Q: What does r2SCAN with spin-orbit coupling give for LuNbN2 (P63/mmc)?
A: The signed inversion gap at the r2SCAN level (positive if normal, negative if inverted) is 0.23 eV.